Calculated properties

[WC] face-centered cubic Pt, (001) facet, thickness t = 15.7 Å: electron work function = 5.75 eV; vs observed: Pt (fcc, Fm-3m): work function = 5.32 eV
[r²SCAN] rock-salt ZrN, (001) facet, thickness t = 20.5 Å: electron work function = 2.08 eV; vs observed: ZrN (Fm-3m): work function = 3.9 eV
[r²SCAN] Mo2WSi6 (C222), (001) facet, thickness t = 6.6 Å: electron work function = 4.23 eV
[DFT-LDA] W (Im-3m), (111) facet, thickness t = 6.4 Å: electron work function = 4.37 eV; vs observed: work function = 4.3 eV (single crystal, (111) face, thermionic emission)
[PBE+D3(BJ)] ZrHfS2Te2 (Pm), 2D sheet, 2 monolayers (remark: doubtful): electron work function = 4.68 eV
[DFT-LDA] C (Fmmm), 2D sheet, 1-layer: electron work function = 4.59 eV; vs observed: C (graphene): work function = 4.5 eV (monolayer, undoped)
[GGA-PBE] MoWSi4 (C2/m), (100) facet, thickness t = 3.9 Å: electron work function = 4.43 eV
[HSE] rock-salt SnTe (Fm-3m), (110) facet, thickness t = 6.8 Å: electron work function = 4.55 eV; vs observed: SnTe (cubic, Fm-3m): work function = 5.4 eV (298 K)
[DFT-LDA] α-HgNa, (001) facet, thickness t = 10.7 Å: electron work function = 3.16 eV
[GGA-PBEsol] perovskite TiYO3 (Pnma), (001) facet, thickness t = 7.8 Å: electron work function = 3.00 eV
[GGA-PBE] Al2Ti, (010)-oriented film, ~12 Å thick, outermost Al replaced by Co: electron work function = 3.86 eV
[vdW-DF-cx] MoVO5 (P4/n), 2D sheet, 2 monolayers: electron work function = 5.61 eV
[GGA-PBEsol] ZrTi (Pmmn), (100) facet, thickness t = 7.6 Å: electron work function = 3.24 eV
[GGA-PBEsol] NiPdGe2 (Pmc2_1), (010) facet, thickness t = 12.0 Å: electron work function = 4.35 eV
[GGA-PBE] Co2GeSi (P2_1), (001) facet, thickness t = 9.1 Å: electron work function = 4.52 eV
[GGA-PBEsol] hcp Os, (10-10) facet, thickness t = 11.8 Å: electron work function = 5.25 eV; vs observed: work function = 5.34 eV (single crystal, (10-10) face)